Computed values

| Formula | Space group | Theory | Result | experimental value |
|---|---|---|---|---|
| B2 RbCl | - | r²SCAN+rVV10 | formation energy per atom -2.3 eV atom⁻¹ | RbCl (Fm-3m): formation enthalpy -430.5 kJ/mol (298 K) |
| LaPdGe3 | P2/m | DFT (r2SCAN) | La 5d partial density of states at the Fermi level per eV per La atom 0.51; La 4f partial density of states at the Fermi level per eV per La atom 0.074; Pd 4d partial density of states at the Fermi level per eV per Pd atom 0.16; Ge 4s partial density of states at the Fermi level per eV per Ge atom 0.032; Ge 4p partial density of states at the Fermi level per eV per Ge atom 0.23 | - |
| NiRhGe2 | Pmc21 | DFT (r2SCAN) | formation energy per atom -0.4 eV atom⁻¹ | - |
| MgZr3PdPt2In2 | Amm2 | DFT (r2SCAN) | mean Mg Bader volume 5.8 Å^3; mean Zr Bader volume 15.1 Å^3; mean Pd Bader volume 25.1 Å^3; mean Pt Bader volume 28.4 Å^3; mean In Bader volume 20.3 Å^3 | - |
| Li4YNp3S8 | R-3m | r²SCAN shifted to the HSE06 gap | static refractive index n(0) 2.71; electronic contribution to the dielectric constant 7.32; RI at 589 nm 2.85; long-wavelength Δn 0.552; birefringence Δn at 589 nm 0.614; absorption threshold for vertical transitions at α = 1 μm⁻¹ 1.07 eV | - |
| Y5Sn2Bi2 | Cmce | r²SCAN+rVV10 | calculated SOC-corrected band gap 0.00 eV | - |
| Sn4GeTe5 | I4 | r²SCAN+rVV10 | average net Bader charge per Sn atom 0.68 e; average net Bader charge per Ge atom 0.43 e; average net Bader charge per Te atom -0.63 e | - |
| B6P | R-3m | DFT (r2SCAN) | calculated smallest direct gap 2.74 eV | - |
| TlPb2SbO6 | C2/c | DFT (r2SCAN) | calculated smallest same-k valence-to-conduction gap with SOC 1.86 eV | - |
| Ca2NAt | R-3m | DFT (r2SCAN) | m_e* (∥ ab) 0.32 m_e; electron effective mass m_e* along the c direction 0.21 m_e | - |
| V4O3F9 | P1 | r²SCAN+U | energy above the hull (EAH) 1 meV per atom; D_calc 3.50 g/cm³ | - |
| Ti3Fe2In | P4/mmm | DFT (r2SCAN) | formation energy per atom -0.2 eV atom⁻¹ | - |
| Ti8Ir2Ga | C2/m | DFT (r2SCAN) | mean Ti Bader volume 12.7 Å^3; mean Ir Bader volume 25.3 Å^3; mean Ga Bader volume 21.9 Å^3 | - |
| CuFeIO6 | Pc | DFT (r2SCAN) | hole effective mass at 19° from the normal to the ab plane 6.2 m_e; m_h at 19° to [100] 8.0 m_e; effective hole mass parallel to b 14 m_e | - |
| YMgInGe2 | P3m1 | DFT (r2SCAN) | formation energy per atom -0.6 eV atom⁻¹ | - |
| LiSrTa2O6F | Imma | DFT (r2SCAN) | electron effective mass m_e* along the a direction 0.66 m_e; electron effective mass m_e* along the c direction 0.76 m_e; conduction-band effective mass along b 1.4 m_e | - |
| CsPO2Cl2 | Pnma | r²SCAN shifted to the HSE06 gap | refractive index n_a at 589 nm 1.68; RI at 589 nm (along b) 1.62; n (E ∥ c, λ = 589 nm) 1.66 | - |
| NaIr(SO4)2 | C2/m | DFT (r2SCAN) | energy separation ΔE to the next valence band 0.22 eV | - |
| Ba2CdUO6 | Fm-3m | r²SCAN shifted to the HSE06 gap | absorption threshold for vertical transitions at α = 10 μm⁻¹ 5.27 eV; optical absorption coefficient for vertical transitions at a wavelength of 589 nm 0.00 per μm; ideal solar cell efficiency for a 0.5 μm thick absorber with direct absorption only 0.0 % | - |
| Ca2Pd3Ge | R-3m | DFT (r2SCAN) | electric field gradient V_zz at Ca 0.24 ×10²¹ V/m²; EFG asymmetry parameter η at the Ca site 0.00; Ca NQCC (absolute value) 0.238 MHz; Ca NQR frequency ν_NQR (highest line) 0.051 MHz; electric field gradient V_zz at Ge -0.05 ×10²¹ V/m²; EFG asymmetry parameter η at the Ge site 0.00 | - |
| NdCdCr2O8 | I-4m2 | r²SCAN+U | CBM effective mass 1.80 m_e | - |
| Hg2ReO5(OH) | Cm | r²SCAN+rVV10 | CBM effective mass 0.67 m_e | - |
| BaSr2Sb2 | P-3m1 | r²SCAN+rVV10 | average net Bader charge per Ba atom 1.33 e; average net Bader charge per Sr atom 1.37 e; average net Bader charge per Sb atom -2.04 e | - |
| Nb3MoRu | Cmcm | DFT (r2SCAN) | unscreened plasma energy of the conduction electrons 4.78 eV; lowest bare plasma energy over all polarisations 4.09 eV; first (lowest) plasmon energy 10.83 eV; α_s (opaque sample) 35 %; T_vis of a 10 nm film 10 %; hyperbolic bandwidth 0.00 eV | - |